| Crystal | Space group | Theory | Result |
|---|---|---|---|
| KAgNi2F6 | P4/mmm | r²SCAN+U | Néel temperature 207 K; mean-field ordering temperature 291 K; θCW -309 K; magnon bandwidth 75 meV; highest magnon speed 26 km s⁻¹ |
| La2Fe2O5S2 | C2/m | r2SCAN | E_above_hull 166 meV atom⁻¹; cohesive energy 5.62 eV per atom; ρ 4.72 g/cm3 |
| DyMnSi | Pnma | r2SCAN | atomic volume 19.0 Å3/atom |
| Cu4CoGe2S7 | C2 | r2SCAN | conduction-band effective mass 2.10 mₑ |